{"formula": "SnSi3CGe3", "sg": "#8", "xc": "HSE06 hybrid DFT", "remark": "doubtful: the step to a band edge, which was taken from another method's bands, may not hold here", "calculated band gap [eV]": 0.6}